First-principles data

Q: What does rev-vdW-DF2 give for CHCHC* dissociation into CHCC* and H* on the Si-terminated C49-TiSi$_{2}$(021) surface (a < c < b) (remark: not checked against measurements)?
A: The reaction energy relative to isolated adsorbed species, without coadsorbate interactions is 0.44 eV.